CaBiRuO6 (P-31c); r2SCAN and HSE06; static relative permittivity 16.9
CaBi2B4O10 (P-1, No. 2); DFT-r2SCAN; static relative permittivity 15.1
In3CrF6 (R-3, No. 148); r2SCAN+U and HSE06; static relative permittivity 29.9
Y3RuO7 (Amm2, No. 38); r2SCAN and HSE06; static relative permittivity 24.9
KBaPO4 (Pnma, No. 62); DFT-r2SCAN; static relative permittivity 9.4
rhombohedral CrCl3 (R-3, No. 148); r2SCAN+U+rVV10 and HSE06; static relative permittivity 5.0
LaZn3P3 (P63/m, No. 176); DFT-r2SCAN (remark: has imaginary modes); static relative permittivity 20.3
C5H5N2NaO4 (P-1); r2SCAN and r2SCAN+rVV10; static relative permittivity 4.8
Ba2Pt3O8 (C2/m, No. 12); DFT-r2SCAN; static relative permittivity 10.0
SrCeN2 (R-3m, No. 166); DFT-r2SCAN; static relative permittivity 61.3
Y2GeWO8 (I-4, No. 82); DFT-r2SCAN; static relative permittivity 16.3
W2MoTe2Se4 (P3m1, No. 156); r2SCAN and r2SCAN+rVV10; static relative permittivity 13.2
LiSr2Fe2N3 (C2/c, No. 15); r2SCAN and HSE06; static relative permittivity 14.2
MnHfSb2O8 (Cmmm, No. 65); r2SCAN+U and HSE06; static relative permittivity 13.6
AgRhF6 (P21/c, No. 14); PBEsol+U; static relative permittivity 9.0
γ-Ti3O5 (C2/c, No. 15); PBEsol+U; static relative permittivity 38.5